{"formula": "Rh3Te4", "sg": "No. 12", "xc": "GGA-PBE", "density [g/cm³]": 8.64, "energy above competing phases [meV/atom]": -9, "cohesive energy [eV/atom]": 4.20, "states at Fermi level [per eV per atom]": 0.56}
{"formula": "As2F4", "sg": "Pnnm", "xc": "r²SCAN+D4", "density [g/cm³]": 3.76, "energy above competing phases [meV/atom]": 175}